DFT results

With r2SCAN, we obtain for Cu on the Co site in MnCo (Pm-3m) (sublattice concentration 1/16) a lattice constant a of 2.856 Å, a mean distance from the doped site to its 8 nearest neighbours of 2.524 Å and a change in volume per atom of 1.425 %.
Calculations on Li3LaCSe (P3m1) with PBE yield a lattice constant a of 4.042 Å, a lattice constant c of 6.819 Å, a density of 4.315 g/cm³, a mean distance to the nearest neighbour of 2.394 Å and a shortest distance between two atoms of 2.188 Å.